First-principles data

crystal, symmetry, method, bulk modulus B_0 [GPa]
Y₅Se₅S₂, C2/m, r2SCAN+rVV10, 76
Ti4C3S, P63/mmc, r2SCAN+rVV10, 223
BaCo3(P2O7)2, P21/c, r2SCAN+U, 92
La₃SnTe₂, C2/c, r2SCAN meta-GGA, 53
chalcopyrite GaAs₀.₅P₀.₅, -, r2SCAN meta-GGA, 80
perrierite-type Sr₄Ti₅Si₄O₂₂, C2/m, r2SCAN meta-GGA, 141
NbVInC, P3̄m1, r2SCAN meta-GGA, 157
CaB₂C₂, I4/mcm, r2SCAN meta-GGA, 142
ordered CdTe₀.₅Se₀.₅, P4̄m2, r2SCAN+rVV10, 48
SrPt6P2, Pa-3, r2SCAN meta-GGA, 183
YMo₁₆O₄₄, P1, r2SCAN+U, 35
SrNiAs₂, Cmcm, r2SCAN+rVV10, 82
MgGa₂, P6/mmm, r2SCAN meta-GGA, 59
Fe7Ni5, P4/mmm, r2SCAN meta-GGA, 189
anti-ThCr2Si2-type La₂BiO₂, -, r2SCAN+rVV10, 67
Cr₄SiSe₈, F4̄3m, r2SCAN+U, 54